With HSE12s, we obtain for Cu5Ge (100) (space group C2/m, No. 12) (15.3 Å film) a calculated band gap of 0.00 eV.

With HSE06 hybrid DFT, we obtain for the (11-20) surface of Pb2CdSn2S5 (space group R-3m) (6.1 Å film) a calculated band gap of 0.35 eV.